r2SCAN ΔSCF on r2SCAN+rVV10 geometries gives a surface W atom (bonded to 10 W, and to O and C of the adsorbate; level with the adsorbate-free surface's top heavy atom; one of 2 alike) beside reacted COS (split into CO (on W) and S (on W)) on pristine W(110) (areal coverage of 0.88 per square nanometer) (remark: its lab check passed, but had no case like this; other products may be lower) a W 4f7/2 core-level binding energy relative to EF (calibrated against one experimental peak) of 31.30 eV, a ΔEB(W 4f7/2) relative to the substrate line of -0.09 eV, a ΔBE_initial(W 4f7/2) vs. substrate peak of 0.06 eV and a final-state relaxation term in BE(W 4f7/2) − BE(substrate W 4f7/2) of -0.15 eV.